Relaxed structures from a DFT study of these cases:
- rutile TiO2 with 3 Ta for Ti and 1 Li for Ti in 16 formula units; lowest arrangement found, stress-free
- anatase TiO2 with 3 Ta for Ti and 1 Li for Ti in 16 formula units; lowest arrangement found, stress-free
- α-PbO2-type TiO2 with 3 Ta for Ti and 1 Li for Ti in 16 formula units; lowest arrangement found, stress-free

They can include metastable forms, forms that only their symmetry keeps from distorting, and reference structures, such as a clean host or a free molecule. Many lattices were held, and may come from another functional. Learned potentials proposed many of the starting structures, and made any amorphous part.

A crystal, started in the rutile structure (LiTa3Ti12O32), loosely relaxed in PBEsol with the lattice free:
{"group": "Cm", "cell": {"a": 11.857, "b": 13.099, "c": 8.844, "beta": 132.09}, "sites": [["Li", "2a", 0.1233, 0.5, 0.9981], ["O", "2a", 0.0972, 0.5, 0.205], ["O", "2a", 0.0996, 0, 0.1977], ["O", "2a", 0.1511, 0.5, 0.7896], ["O", "2a", 0.1545, 0, 0.8044], ["O", "2a", 0.3535, 0, 0.1992], ["O", "2a", 0.3578, 0.5, 0.2026], ["O", "2a", 0.3916, 0, 0.7968], ["O", "2a", 0.4048, 0.5, 0.8035], ["O", "4b", 0.0985, 0.2499, 0.6944], ["O", "4b", 0.1264, 0.4018, 0.5005], ["O", "4b", 0.1271, 0.099, 0.5005], ["O", "4b", 0.1273, 0.3421, 0], ["O", "4b", 0.1276, 0.1517, 0.0009], ["O", "4b", 0.1544, 0.2502, 0.3056], ["O", "4b", 0.3494, 0.2493, 0.6951], ["O", "4b", 0.3748, 0.4013, 0.5002], ["O", "4b", 0.3759, 0.0972, 0.4997], ["O", "4b", 0.376, 0.3471, 0.999], ["O", "4b", 0.3775, 0.1516, 0.0007], ["O", "4b", 0.4043, 0.2498, 0.3053], ["Ta", "2a", 0.1331, 0, 0.0093], ["Ta", "2a", 0.3652, 0.5, 0.9929], ["Ta", "2a", 0.4984, 0.5, 0.4972], ["Ti", "2a", 0.0016, 0.5, 0.5057], ["Ti", "2a", 0.2369, 0.5, 0.4839], ["Ti", "2a", 0.2637, 0, 0.5214], ["Ti", "2a", 0.3909, 0, 0.0047], ["Ti", "4b", 0.0023, 0.2597, 0.0009], ["Ti", "4b", 0.118, 0.2522, 0.4983], ["Ti", "4b", 0.2475, 0.2536, 0.9995], ["Ti", "4b", 0.3691, 0.2481, 0.502]]}

A crystal, started in the rutile structure (LiTa3Ti12O32), loosely relaxed in PBEsol with the lattice free:
{"group": "Cm", "cell": {"a": 11.856, "b": 13.099, "c": 8.84, "beta": 132.09}, "sites": [["Li", "2a", 0.2428, 0, 0.9915], ["O", "2a", 0.0111, 0, 0.7879], ["O", "2a", 0.0241, 0.5, 0.798], ["O", "2a", 0.2144, 0, 0.1929], ["O", "2a", 0.2204, 0.5, 0.1917], ["O", "2a", 0.2737, 0.5, 0.7969], ["O", "2a", 0.2744, 0, 0.7867], ["O", "2a", 0.4741, 0.5, 0.1936], ["O", "2a", 0.4806, 0, 0.2039], ["O", "4b", 0.0246, 0.2496, 0.2999], ["O", "4b", 0.2192, 0.25, 0.6892], ["O", "4b", 0.2468, 0.3483, 0.9949], ["O", "4b", 0.2471, 0.4019, 0.4938], ["O", "4b", 0.2473, 0.0991, 0.4956], ["O", "4b", 0.2475, 0.1579, 0.9941], ["O", "4b", 0.2746, 0.2495, 0.2997], ["O", "4b", 0.4692, 0.2507, 0.6887], ["O", "4b", 0.4966, 0.3483, 0.9934], ["O", "4b", 0.4968, 0.1529, 0.9951], ["O", "4b", 0.4972, 0.4028, 0.4943], ["O", "4b", 0.4991, 0.0987, 0.4956], ["Ta", "2a", 0.2561, 0.5, 0.0015], ["Ta", "2a", 0.3675, 0, 0.4825], ["Ta", "2a", 0.4897, 0, 0.9995], ["Ti", "2a", 0.0046, 0, 0.9884], ["Ti", "2a", 0.1243, 0, 0.5047], ["Ti", "2a", 0.1268, 0.5, 0.4903], ["Ti", "2a", 0.382, 0.5, 0.5106], ["Ti", "4b", 0.0058, 0.2486, 0.4964], ["Ti", "4b", 0.1231, 0.2404, 0.9944], ["Ti", "4b", 0.2539, 0.2515, 0.4934], ["Ti", "4b", 0.3695, 0.2465, 0.9954]]}

A crystal, started in the rutile structure (LiTa3Ti12O32), loosely relaxed in PBEsol with the lattice free:
{"group": "Cm", "cell": {"a": 11.853, "b": 13.078, "c": 8.843, "beta": 131.99}, "sites": [["Li", "2a", 0.3779, 0, 0.0017], ["O", "2a", 0.1015, 0, 0.1978], ["O", "2a", 0.1112, 0.5, 0.2094], ["O", "2a", 0.1452, 0, 0.7942], ["O", "2a", 0.1545, 0.5, 0.805], ["O", "2a", 0.3508, 0.5, 0.1976], ["O", "2a", 0.3527, 0, 0.2085], ["O", "2a", 0.4037, 0, 0.7938], ["O", "2a", 0.4055, 0.5, 0.8048], ["O", "4b", 0.1014, 0.2494, 0.6969], ["O", "4b", 0.1263, 0.0979, 0.4986], ["O", "4b", 0.1284, 0.1526, 0.0018], ["O", "4b", 0.1286, 0.3474, 0.0016], ["O", "4b", 0.1289, 0.4021, 0.5038], ["O", "4b", 0.1552, 0.2503, 0.3066], ["O", "4b", 0.3519, 0.2495, 0.6973], ["O", "4b", 0.3776, 0.4015, 0.5008], ["O", "4b", 0.3777, 0.0985, 0.501], ["O", "4b", 0.3778, 0.348, 0.0002], ["O", "4b", 0.3779, 0.1576, 0.0006], ["O", "4b", 0.4055, 0.2496, 0.3063], ["Ta", "2a", 0.1162, 0.5, 0.0017], ["Ta", "2a", 0.14, 0, 0.002], ["Ta", "2a", 0.3776, 0.5, 0.0011], ["Ti", "2a", 0.2414, 0.5, 0.4939], ["Ti", "2a", 0.2487, 0, 0.5091], ["Ti", "2a", 0.4914, 0, 0.4936], ["Ti", "2a", 0.4992, 0.5, 0.509], ["Ti", "4b", 0.1173, 0.2502, 0.4918], ["Ti", "4b", 0.25, 0.2438, 0.9894], ["Ti", "4b", 0.369, 0.25, 0.4954], ["Ti", "4b", 0.4944, 0.2438, 0.9905]]}

A crystal, started in the rutile structure (LiTa3Ti12O32), loosely relaxed in PBEsol with the lattice free:
{"group": "C2", "cell": {"a": 11.861, "b": 13.078, "c": 8.842, "beta": 132.12}, "sites": [["Li", "2a", 0, 0.4995, 0], ["O", "2a", 0, 0.1515, 0], ["O", "2a", 0, 0.3414, 0], ["O", "2a", 0, 0.6579, 0], ["O", "2a", 0, 0.8479, 0], ["O", "2b", 0, 0.0993, 0.5], ["O", "2b", 0, 0.4001, 0.5], ["O", "2b", 0, 0.5981, 0.5], ["O", "2b", 0, 0.9021, 0.5], ["O", "4c", 0.0254, 0.0001, 0.8043], ["O", "4c", 0.0276, 0.4993, 0.7904], ["O", "4c", 0.0282, 0.2498, 0.3063], ["O", "4c", 0.0284, 0.7501, 0.3037], ["O", "4c", 0.2211, 0.9994, 0.1957], ["O", "4c", 0.222, 0.25, 0.6937], ["O", "4c", 0.2247, 0.7497, 0.6963], ["O", "4c", 0.2367, 0.5, 0.2091], ["O", "4c", 0.249, 0.653, 0.9996], ["O", "4c", 0.2492, 0.598, 0.4998], ["O", "4c", 0.2495, 0.3463, 0.0004], ["O", "4c", 0.2497, 0.9017, 0.5], ["Ta", "2b", 0, 0.7514, 0.5], ["Ta", "4c", 0.2444, 0.4996, 0.0001], ["Ti", "2a", 0, 0.9995, 0], ["Ti", "2b", 0, 0.2544, 0.5], ["Ti", "4c", 0.1189, 0.2528, 0.9971], ["Ti", "4c", 0.1219, 0.7464, 0.0029], ["Ti", "4c", 0.1237, 0.4993, 0.4927], ["Ti", "4c", 0.1294, 0.0057, 0.5074], ["Ti", "4c", 0.2454, 0.2536, 0.5]]}

A crystal, started in the rutile structure (LiTa3Ti12O32), relaxed in PBEsol with the lattice free:
{"group": "Cm", "cell": {"a": 11.851, "b": 13.108, "c": 8.836, "beta": 132.11}, "sites": [["Li", "2a", 0.129, 0.5, 0.5031], ["O", "2a", 0.0994, 0.5, 0.7086], ["O", "2a", 0.1028, 0, 0.6965], ["O", "2a", 0.1531, 0, 0.3045], ["O", "2a", 0.1564, 0.5, 0.2976], ["O", "2a", 0.3489, 0, 0.6952], ["O", "2a", 0.3635, 0.5, 0.7115], ["O", "2a", 0.3932, 0, 0.291], ["O", "2a", 0.4058, 0.5, 0.3054], ["O", "4b", 0.0997, 0.2497, 0.1954], ["O", "4b", 0.127, 0.0981, 0.001], ["O", "4b", 0.1276, 0.1507, 0.5003], ["O", "4b", 0.1277, 0.3409, 0.5013], ["O", "4b", 0.128, 0.4011, 0.001], ["O", "4b", 0.1551, 0.25, 0.8062], ["O", "4b", 0.3498, 0.2505, 0.1954], ["O", "4b", 0.3752, 0.099, 0.9998], ["O", "4b", 0.3771, 0.3475, 0.5016], ["O", "4b", 0.3772, 0.4027, 0.0014], ["O", "4b", 0.3783, 0.1525, 0.4999], ["O", "4b", 0.4053, 0.2498, 0.8065], ["Ta", "2a", 0.0004, 0.5, 0.0024], ["Ta", "2a", 0.3744, 0.5, 0.5065], ["Ta", "2a", 0.3823, 0, 0.4949], ["Ti", "2a", 0.1206, 0, 0.4915], ["Ti", "2a", 0.2474, 0, 0.0053], ["Ti", "2a", 0.2486, 0.5, 0.9896], ["Ti", "2a", 0.4954, 0.5, 0.9943], ["Ti", "4b", 0.0063, 0.2528, 0.5007], ["Ti", "4b", 0.1204, 0.2484, 0.0013], ["Ti", "4b", 0.2478, 0.2526, 0.501], ["Ti", "4b", 0.3693, 0.2517, 0.0003]]}

A crystal, started in the rutile structure (LiTa3Ti12O32), relaxed in r2SCAN+rVV10 with the lattice free:
{"group": "Cm", "cell": {"a": 11.882, "b": 13.084, "c": 8.833, "beta": 132.26}, "sites": [["Li", "2a", 0.1288, 0.5, 0.5033], ["O", "2a", 0.0995, 0.5, 0.7084], ["O", "2a", 0.1019, 0, 0.6966], ["O", "2a", 0.1529, 0, 0.3044], ["O", "2a", 0.1557, 0.5, 0.2981], ["O", "2a", 0.3486, 0, 0.6952], ["O", "2a", 0.3621, 0.5, 0.7107], ["O", "2a", 0.3934, 0, 0.2915], ["O", "2a", 0.4048, 0.5, 0.3051], ["O", "4b", 0.099, 0.2498, 0.195], ["O", "4b", 0.1267, 0.0981, 0.001], ["O", "4b", 0.127, 0.1507, 0.5003], ["O", "4b", 0.1272, 0.3413, 0.5012], ["O", "4b", 0.1275, 0.4011, 0.0009], ["O", "4b", 0.1547, 0.2499, 0.8064], ["O", "4b", 0.3491, 0.2504, 0.1951], ["O", "4b", 0.3749, 0.0989, 0.9995], ["O", "4b", 0.3764, 0.3476, 0.5014], ["O", "4b", 0.3771, 0.4026, 0.0017], ["O", "4b", 0.3777, 0.1524, 0.4999], ["O", "4b", 0.4049, 0.2498, 0.8067], ["Ta", "2a", 0.0012, 0.5, 0.003], ["Ta", "2a", 0.374, 0.5, 0.5068], ["Ta", "2a", 0.3828, 0, 0.4955], ["Ti", "2a", 0.1206, 0, 0.4913], ["Ti", "2a", 0.2486, 0, 0.0051], ["Ti", "2a", 0.2498, 0.5, 0.9906], ["Ti", "2a", 0.4965, 0.5, 0.9943], ["Ti", "4b", 0.0063, 0.2531, 0.5006], ["Ti", "4b", 0.1235, 0.2483, 0.0014], ["Ti", "4b", 0.2476, 0.2529, 0.5009], ["Ti", "4b", 0.3723, 0.2519, 0.0002]]}

A crystal, started in the rutile structure (LiTa3Ti12O32), relaxed in LDA with the lattice free:
{"group": "Cm", "cell": {"a": 11.759, "b": 12.997, "c": 8.76, "beta": 132.15}, "sites": [["Li", "2a", 0.129, 0.5, 0.5041], ["O", "2a", 0.1002, 0.5, 0.7093], ["O", "2a", 0.1026, 0, 0.6969], ["O", "2a", 0.1521, 0, 0.3035], ["O", "2a", 0.1547, 0.5, 0.2984], ["O", "2a", 0.3476, 0, 0.6944], ["O", "2a", 0.3615, 0.5, 0.7116], ["O", "2a", 0.3939, 0, 0.2906], ["O", "2a", 0.4042, 0.5, 0.3043], ["O", "4b", 0.0986, 0.25, 0.1951], ["O", "4b", 0.1265, 0.0982, 0.001], ["O", "4b", 0.1265, 0.1507, 0.5], ["O", "4b", 0.127, 0.3418, 0.5013], ["O", "4b", 0.1279, 0.4008, 0.0011], ["O", "4b", 0.1541, 0.2501, 0.8061], ["O", "4b", 0.3489, 0.2502, 0.1953], ["O", "4b", 0.3738, 0.0992, 0.9987], ["O", "4b", 0.3765, 0.3474, 0.5015], ["O", "4b", 0.3767, 0.1526, 0.4996], ["O", "4b", 0.3774, 0.4023, 0.0024], ["O", "4b", 0.4044, 0.2498, 0.8064], ["Ta", "2a", 0.001, 0.5, 0.0026], ["Ta", "2a", 0.3739, 0.5, 0.5073], ["Ta", "2a", 0.3832, 0, 0.4953], ["Ti", "2a", 0.1207, 0, 0.4913], ["Ti", "2a", 0.2482, 0, 0.0041], ["Ti", "2a", 0.2511, 0.5, 0.9925], ["Ti", "2a", 0.4973, 0.5, 0.9956], ["Ti", "4b", 0.0058, 0.2531, 0.5005], ["Ti", "4b", 0.1257, 0.2482, 0.0012], ["Ti", "4b", 0.2473, 0.2529, 0.5007], ["Ti", "4b", 0.3746, 0.2519, 0.0001]]}

A crystal, started in the columbite structure (LiTa3Ti12O32), loosely relaxed in PBEsol with the lattice free:
{"group": "C2", "cell": {"a": 9.154, "b": 11.088, "c": 9.863, "beta": 90.21}, "sites": [["Li", "2b", 0, 0.5917, 0.5], ["O", "4c", 0.1105, 0.9415, 0.4146], ["O", "4c", 0.1119, 0.061, 0.1651], ["O", "4c", 0.1128, 0.4415, 0.9192], ["O", "4c", 0.1142, 0.5621, 0.1646], ["O", "4c", 0.1149, 0.9415, 0.9169], ["O", "4c", 0.1152, 0.0597, 0.6671], ["O", "4c", 0.1187, 0.5584, 0.6787], ["O", "4c", 0.1243, 0.4334, 0.4171], ["O", "4c", 0.132, 0.8093, 0.6675], ["O", "4c", 0.1342, 0.3087, 0.6651], ["O", "4c", 0.1346, 0.6914, 0.9169], ["O", "4c", 0.1353, 0.1943, 0.9179], ["O", "4c", 0.1366, 0.8117, 0.1639], ["O", "4c", 0.1369, 0.3127, 0.164], ["O", "4c", 0.1383, 0.1899, 0.4131], ["O", "4c", 0.1443, 0.697, 0.409], ["Ta", "2b", 0, 0.0866, 0.5], ["Ta", "4c", 0.0047, 0.4209, 0.2636], ["Ti", "2a", 0, 0.094, 0], ["Ti", "2a", 0, 0.5903, 0], ["Ti", "4c", 0.0028, 0.9142, 0.7607], ["Ti", "4c", 0.2328, 0.8298, 0.4989], ["Ti", "4c", 0.2436, 0.3383, 0.9982], ["Ti", "4c", 0.2442, 0.6694, 0.2547], ["Ti", "4c", 0.2455, 0.6624, 0.754]]}

A crystal, started in the columbite structure (1 Li, 32 O, 3 Ta and 12 Ti atoms), loosely relaxed in PBEsol with the lattice free:
48
Lattice="4.5755 5.5439 -0.001 4.5848 -5.5516 -0.007 0.0085 -0.0054 -9.8508" pbc="T T T"
O 3.358 -3.426 -9.474
O 8.126 -0.658 -9.472
O 3.548 -0.628 -9.454
O 3.339 2.13 -9.429
Ti 6.929 -1.783 -8.665
Ti 2.267 -1.738 -8.691
Ti 4.601 0.992 -8.732
Ti 4.629 -4.571 -8.615
O 5.843 -3.432 -7.834
O 5.664 -0.652 -7.827
O 1.064 -0.629 -7.831
O 5.824 2.114 -7.816
O 3.325 -2.113 -7.034
O 3.572 0.669 -7.033
O 8.121 0.686 -7.028
O 3.35 3.45 -7.016
Ta 4.598 -0.962 -6.167
Ti 6.859 1.816 -6.236
Ta 2.368 1.874 -6.065
Ti 4.58 4.613 -6.111
O 5.832 -2.155 -5.433
O 5.654 0.638 -5.352
O 1.071 0.654 -5.362
O 5.843 3.432 -5.353
O 3.321 -3.429 -4.577
O 3.523 -0.685 -4.553
O 8.21 -0.6 -4.619
O 3.444 2.019 -4.542
Ti 4.44 -4.654 -3.773
Ti 2.248 -1.83 -3.698
Li 6.903 -1.763 -3.699
Ti 4.715 0.908 -3.62
O 5.749 -3.521 -2.907
O 1.052 -0.691 -2.872
O 5.865 2.127 -2.876
O 5.539 -0.594 -2.827
O 3.333 -2.118 -2.081
O 8.101 0.644 -2.083
O 3.53 0.656 -2.061
O 3.386 3.414 -1.959
Ta 2.228 1.903 -1.374
Ti 4.593 -0.945 -1.318
Ti 4.563 4.582 -1.275
Ti 6.941 1.833 -1.207
O 5.832 -2.091 -0.417
O 1.042 0.694 -0.398
O 5.641 0.692 -0.422
O 5.838 3.45 -0.42

A crystal, started in the columbite structure (1 Li, 32 O, 3 Ta and 12 Ti atoms), loosely relaxed in PBEsol with the lattice free:
48
Lattice="4.5837 5.5461 0.0082 4.5718 -5.5363 0.0003 -0.0091 -0.0071 -9.8639" pbc="T T T"
O 3.348 -3.431 -9.428
O 8.117 -0.663 -9.436
O 3.342 2.12 -9.422
O 3.485 -0.65 -9.329
Ti 2.26 -1.799 -8.674
Ti 6.86 -1.833 -8.66
Ta 4.593 0.846 -8.742
Ti 4.616 -4.585 -8.623
O 5.822 -3.466 -7.758
O 1.035 -0.685 -7.777
O 5.818 2.092 -7.769
O 5.629 -0.681 -7.75
O 3.333 -2.132 -6.973
O 8.127 0.633 -6.98
O 3.348 3.399 -6.952
O 3.545 0.648 -6.934
Ti 2.325 1.787 -6.156
Ti 4.576 4.521 -6.151
Ti 4.573 -1.018 -6.132
Ta 6.874 1.81 -6.113
O 5.816 -2.115 -5.323
O 1.057 0.646 -5.307
O 5.606 0.632 -5.334
O 5.83 3.401 -5.322
O 3.355 -3.453 -4.503
O 3.525 -0.688 -4.508
O 8.126 -0.667 -4.532
O 3.332 2.075 -4.52
Ti 4.658 -4.639 -3.695
Ti 6.865 -1.788 -3.682
Ti 2.318 -1.836 -3.566
Ta 4.517 0.873 -3.515
O 5.67 -0.643 -2.975
O 5.805 -3.419 -2.854
O 5.822 2.117 -2.852
O 1.034 -0.657 -2.848
O 3.257 -2.179 -2.085
O 3.337 3.456 -2.057
O 3.447 0.731 -2.004
O 8.149 0.652 -2.041
Li 4.59 -1.019 -1.21
Ti 2.151 1.923 -1.177
Ti 7.017 1.864 -1.23
Ti 4.55 4.572 -1.2
O 1.034 0.654 -0.373
O 5.715 0.737 -0.379
O 5.825 3.463 -0.37
O 5.904 -2.167 -0.302

A crystal, started in the columbite structure (1 Li, 32 O, 3 Ta and 12 Ti atoms), loosely relaxed in PBEsol with the lattice free:
48
Lattice="4.5848 5.5504 0.0074 4.5688 -5.5372 0.0032 -0.0114 -0.0038 -9.8614" pbc="T T T"
O 3.254 2.139 -9.559
O 3.326 -3.484 -9.485
O 3.437 -0.759 -9.472
O 8.14 -0.643 -9.486
Ti 4.572 -4.58 -8.635
Ti 2.123 -1.897 -8.619
Ta 6.989 -1.9 -8.646
Li 4.572 0.968 -8.632
O 5.824 -3.457 -7.786
O 1.009 -0.666 -7.804
O 5.667 -0.721 -7.807
O 5.896 2.171 -7.751
O 3.335 -2.135 -7.005
O 8.114 0.657 -7.014
O 3.379 3.405 -6.976
O 3.477 0.632 -6.866
Ti 6.844 1.828 -6.255
Ta 4.572 -0.905 -6.245
Ti 2.309 1.769 -6.119
Ti 4.611 4.626 -6.091
O 5.832 -2.089 -5.326
O 1.023 0.65 -5.329
O 5.625 0.678 -5.334
O 5.831 3.453 -5.327
O 3.332 -3.413 -4.531
O 3.532 -0.671 -4.506
O 8.105 -0.645 -4.535
O 3.343 2.106 -4.52
Ti 4.544 -4.52 -3.695
Ti 2.317 -1.834 -3.729
Ti 6.851 -1.791 -3.68
Ti 4.622 1.011 -3.71
O 5.812 -3.404 -2.891
O 1.059 -0.665 -2.889
O 5.614 -0.653 -2.925
O 5.825 2.115 -2.879
O 3.326 -2.105 -2.101
O 3.529 0.668 -2.098
O 8.136 0.669 -2.079
O 3.341 3.457 -2.089
Ti 4.626 4.587 -1.332
Ti 2.279 1.796 -1.232
Ti 6.864 1.789 -1.207
Ta 4.507 -0.873 -1.144
O 5.678 0.619 -0.539
O 5.796 -2.129 -0.423
O 1.051 0.651 -0.423
O 5.808 3.414 -0.425

A crystal, started in the columbite structure (1 Li, 32 O, 3 Ta and 12 Ti atoms), loosely relaxed in PBEsol with the lattice free:
48
Lattice="4.5865 5.5524 0.0044 4.5695 -5.5383 0.007 -0.0123 0.0024 -9.8542" pbc="T T T"
O 3.311 -3.447 -9.462
O 3.535 -0.659 -9.455
O 8.102 -0.643 -9.473
O 3.308 2.105 -9.46
Ti 4.572 0.961 -8.657
Ti 2.277 -1.789 -8.607
Ta 6.866 -1.813 -8.567
Ta 4.538 -4.639 -8.493
O 1.072 -0.632 -7.927
O 5.795 -3.399 -7.769
O 5.587 -0.631 -7.773
O 5.784 2.134 -7.799
O 3.318 -2.074 -6.997
O 3.544 0.664 -6.983
O 8.009 0.742 -6.991
O 3.28 3.357 -7.014
Ti 4.525 -0.969 -6.096
Ti 2.443 1.859 -6.109
Ti 6.701 1.892 -6.139
Li 4.589 4.555 -6.147
O 5.815 -2.07 -5.298
O 1.121 0.734 -5.33
O 5.584 0.664 -5.305
O 5.895 3.371 -5.262
O 3.327 -3.417 -4.523
O 3.521 -0.658 -4.513
O 3.357 2.125 -4.481
O 8.059 -0.623 -4.385
Ta 4.586 -4.656 -3.806
Ti 2.259 -1.86 -3.77
Ti 6.866 -1.779 -3.689
Ti 4.605 0.952 -3.634
O 1.053 -0.68 -2.86
O 5.816 -3.448 -2.84
O 5.598 -0.657 -2.841
O 5.825 2.096 -2.834
O 3.333 -2.139 -2.04
O 3.535 0.64 -2.047
O 8.122 0.672 -2.013
O 3.34 3.432 -2.042
Ti 2.253 1.778 -1.257
Ti 4.619 4.528 -1.273
Ti 4.522 -1.002 -1.247
Ti 6.893 1.799 -1.22
O 5.799 -2.138 -0.399
O 1.048 0.663 -0.438
O 5.635 0.664 -0.367
O 5.824 3.44 -0.405

A crystal, started in the columbite structure (LiTa3Ti12O32), relaxed in PBEsol with the lattice free:
{"group": "C2", "cell": {"a": 9.152, "b": 11.085, "c": 9.856, "beta": 90.3}, "sites": [["Li", "2b", 0, 0.4099, 0.5], ["O", "4c", 0.1118, 0.0575, 0.4158], ["O", "4c", 0.1128, 0.9393, 0.6658], ["O", "4c", 0.1133, 0.0562, 0.9151], ["O", "4c", 0.1144, 0.4374, 0.1648], ["O", "4c", 0.1146, 0.558, 0.92], ["O", "4c", 0.1149, 0.939, 0.1659], ["O", "4c", 0.1181, 0.4416, 0.6785], ["O", "4c", 0.1232, 0.5651, 0.4151], ["O", "4c", 0.1337, 0.1911, 0.6664], ["O", "4c", 0.1348, 0.1862, 0.1649], ["O", "4c", 0.1351, 0.3072, 0.9165], ["O", "4c", 0.1352, 0.6901, 0.6662], ["O", "4c", 0.1363, 0.8103, 0.414], ["O", "4c", 0.1368, 0.6874, 0.1619], ["O", "4c", 0.1372, 0.8043, 0.9155], ["O", "4c", 0.1438, 0.3021, 0.4111], ["Ta", "2a", 0, 0.9086, 0], ["Ta", "4c", 0.0047, 0.5795, 0.2593], ["Ti", "2a", 0, 0.4062, 0], ["Ti", "2b", 0, 0.9095, 0.5], ["Ti", "4c", 0.0008, 0.0863, 0.2526], ["Ti", "4c", 0.2385, 0.1681, 0.497], ["Ti", "4c", 0.2445, 0.3349, 0.7463], ["Ti", "4c", 0.2455, 0.3335, 0.2606], ["Ti", "4c", 0.25, 0.66, 0.9978]]}

A crystal, started in the columbite structure (LiTa3Ti12O32), loosely relaxed in r2SCAN+rVV10 with the lattice free:
{"group": "C2", "cell": {"a": 9.142, "b": 11.082, "c": 9.86, "beta": 90.27}, "sites": [["Li", "2b", 0, 0.4102, 0.5], ["O", "4c", 0.1123, 0.057, 0.4155], ["O", "4c", 0.1132, 0.9396, 0.6656], ["O", "4c", 0.1138, 0.0558, 0.915], ["O", "4c", 0.1145, 0.438, 0.1648], ["O", "4c", 0.1149, 0.5576, 0.9193], ["O", "4c", 0.1152, 0.9394, 0.1655], ["O", "4c", 0.1183, 0.4421, 0.6773], ["O", "4c", 0.1235, 0.5641, 0.415], ["O", "4c", 0.1333, 0.1914, 0.6665], ["O", "4c", 0.1346, 0.1867, 0.1648], ["O", "4c", 0.1348, 0.6905, 0.6655], ["O", "4c", 0.1348, 0.3069, 0.9163], ["O", "4c", 0.136, 0.8096, 0.4138], ["O", "4c", 0.1362, 0.6879, 0.1619], ["O", "4c", 0.1368, 0.804, 0.9152], ["O", "4c", 0.1428, 0.3018, 0.411], ["Ta", "2a", 0, 0.9081, 0], ["Ta", "4c", 0.0048, 0.5799, 0.2598], ["Ti", "2a", 0, 0.4065, 0], ["Ti", "2b", 0, 0.9093, 0.5], ["Ti", "4c", 0.0008, 0.0862, 0.2525], ["Ti", "4c", 0.2386, 0.1678, 0.4974], ["Ti", "4c", 0.2439, 0.3355, 0.7461], ["Ti", "4c", 0.2448, 0.3336, 0.261], ["Ti", "4c", 0.2499, 0.6599, 0.9979]]}

A crystal, started in the columbite structure (LiTa3Ti12O32), loosely relaxed in LDA with the lattice free:
{"group": "C2", "cell": {"a": 9.08, "b": 10.977, "c": 9.782, "beta": 90.33}, "sites": [["Li", "2b", 0, 0.411, 0.5], ["O", "4c", 0.1118, 0.0567, 0.4162], ["O", "4c", 0.1127, 0.9394, 0.6661], ["O", "4c", 0.1132, 0.0562, 0.9151], ["O", "4c", 0.1144, 0.5577, 0.9199], ["O", "4c", 0.1147, 0.4379, 0.1644], ["O", "4c", 0.1153, 0.9395, 0.1663], ["O", "4c", 0.1175, 0.4413, 0.6777], ["O", "4c", 0.1237, 0.564, 0.416], ["O", "4c", 0.1339, 0.1909, 0.6669], ["O", "4c", 0.1347, 0.1867, 0.1653], ["O", "4c", 0.1353, 0.3071, 0.9166], ["O", "4c", 0.1361, 0.6907, 0.6656], ["O", "4c", 0.1363, 0.8094, 0.414], ["O", "4c", 0.1368, 0.6883, 0.1616], ["O", "4c", 0.1378, 0.8041, 0.9146], ["O", "4c", 0.142, 0.3024, 0.4118], ["Ta", "2a", 0, 0.9083, 0], ["Ta", "4c", 0.0043, 0.5797, 0.2597], ["Ti", "2a", 0, 0.4074, 0], ["Ti", "2b", 0, 0.9098, 0.5], ["Ti", "4c", 0.001, 0.0854, 0.253], ["Ti", "4c", 0.2385, 0.1685, 0.4975], ["Ti", "4c", 0.2443, 0.3333, 0.2608], ["Ti", "4c", 0.2445, 0.3341, 0.7464], ["Ti", "4c", 0.2493, 0.1607, 0.0023]]}
